Simulation summary

Calculations on the point defect As_O (site 1 of 3) in Ta2O5 (tantalum(V) oxide) (Pmmn, no. 59) (x_As = 2.5%) with DFT-PBEsol yield a total magnetic moment per cell of 1 μ_B and a largest local magnetic moment (spin contribution) of 0.427 μ_B.
With DFT-PBEsol, we obtain for InMo4GeC2 (P-6m2, no. 187) a lowest zone-centre optic mode frequency (negative when imaginary) of 73.66 cm⁻¹.
Calculations on a neutral Sn-on-Sr antisite in Sr3Ir4Sn4 (I-42m) (33-atom cell, from the pure elements) with DFT-r2SCAN yield a formation energy E_f of 2.71 eV.
Calculations on the point defect Va_O^{0} in 2H-silver nickel oxide (P6_3/mmc, no. 194) (supercell of 32 atoms) with DFT-HSE06 yield a total magnetic moment per cell of 8 μ_B.
With DFT (LDA), we obtain for the (110) surface plane of Cu3GeO4 (Pmn2_1, no. 31) (8.3 Å slab) (remark: doubtful) a WF of 5.99 eV.
Calculations on SrLaAsS (R3m) with DFT-r2SCAN yield a conduction-band effective mass of 0.36 m_e.
With DFT-r2SCAN, we obtain for Ti2GeN (P63/mmc) an a of 3.024 Å and a lattice constant c of 12.88 Å.
Calculations on Bi substituting for Cd (site 3 of 3) in MgCd5Te6 (P2) (1 in 10) with DFT-r2SCAN (remark: doubtful) yield a substitution energy E_sub of 2.23 eV.